{"compound": "Ba2ScTaO6", "space_group": "P4/mmm", "system": "-2.4% (001) biaxial strain", "method": "PBE", "out-of-plane strain normal to (001) [%]": 1.659}